Compound; Symmetry; System; Method; Remark; Result
La2YAlO6; R-3; -; SevenNet-l3i5 (machine-learned potential); -; "arithmetic mean of the Voigt and Reuss shear moduli 52.39 GPa; Hill-averaged Young's modulus 139.9 GPa; C11 248.3 GPa; C12 109.1 GPa; C13 84.15 GPa; C33 229.2 GPa"
β-Mg3As2; P-3m1; -; DFT (LDA); -; "arithmetic mean of the Voigt and Reuss shear moduli 27.66 GPa; Hill-averaged Young's modulus 71.99 GPa; C11 110.0 GPa; C12 52.31 GPa; C13 31.34 GPa"
Hf4In2CN; P-3m1; -; PET-OMat-S (machine-learned potential); -; "arithmetic mean of the Voigt and Reuss shear moduli 80.44 GPa; Hill-averaged Young's modulus 200.8 GPa; C11 243.9 GPa; C12 68.70 GPa; C13 86.96 GPa; C33 223.9 GPa"
SiSn; Imm2; -; DFT (r2SCAN); -; "arithmetic mean of the Voigt and Reuss shear moduli 40.18 GPa; Hill-averaged Young's modulus 99.47 GPa; VRH Poisson's ratio 0.238; empirically estimated Vickers hardness 6.068 GPa; longitudinal wave velocity of the polycrystalline aggregate 5.102 km s⁻¹; v_t (polycrystal) 2.993 km s⁻¹"
Ga3PAs2; I-4m2; constrained to the In3PAs2 lattice; GFN1-xTB (tight binding); -; "arithmetic mean of the Voigt and Reuss shear moduli 24.11 GPa; Hill-averaged Young's modulus 55.62 GPa; C11 61.03 GPa; C12 6.58 GPa; C13 12.68 GPa; C33 54.75 GPa"
rock-salt LaAs; -; -; DFT (PBE); -; "arithmetic mean of the Voigt and Reuss shear moduli 40.02 GPa; Hill-averaged Young's modulus 99.76 GPa; C11 150.5 GPa; C12 23.06 GPa; C44 29.04 GPa"
SnHfSi2O8; Pmmm; -; MACE-MPA-0 (machine-learned potential); -; "arithmetic mean of the Voigt and Reuss shear moduli 110.7 GPa; Hill-averaged Young's modulus 281.8 GPa"
KAu3S2; C2/m; -; PET-MAD-S 1.6+D3(BJ) (machine-learned potential); doubtful: it relaxed to a cell whose proportions differ from the given one's by over 8%; "arithmetic mean of the Voigt and Reuss shear moduli 8.52 GPa; Hill-averaged Young's modulus 23.58 GPa"